First-principles data

La_B in zinc blende BP in No. 216 (charge-neutral defect, La displaced from the lattice site after relaxation) was studied in r2SCAN (remark: rough, as an atom is too loosely held to be harmonic), where its La–P stretching force constant for the 3 nearest P atoms among the neighbors of La and of its initial site equals 12.1 eV/Å², its La–B stretching force constant for the 2 nearest B atoms among the neighbors of La and of its initial site equals 3.1 eV/Å² and its longitudinal spring constant between lanthanum and its 4th nearest phosphorus atom among the neighbors of its relaxed and initial positions equals 7.9 eV/Å². Within r2SCAN, La_Ga in zinc blende GaP in No. 216 (zero net charge) (remark: rough, as an atom is too loosely held to be harmonic) is found to have a La–P stretching force constant for the 4 nearest P neighbors of 7.3 eV/Å².